{"compound": "trigonal PbFeNpO6", "space_group": "#163", "method": "r2SCAN+U", "magnetic moment [Bohr magnetons per atom]": 0.00}
{"compound": "trigonal CdMnPtO6", "space_group": "#163", "method": "r2SCAN", "magnetic moment [Bohr magnetons per atom]": 0.11}
{"compound": "Tl2AmP4O12", "space_group": "I-4", "method": "r2SCAN", "magnetic moment [Bohr magnetons per atom]": 0.37}
{"compound": "cubic Hf2CoIr", "space_group": "#225", "method": "r2SCAN", "magnetic moment [Bohr magnetons per atom]": 0.00}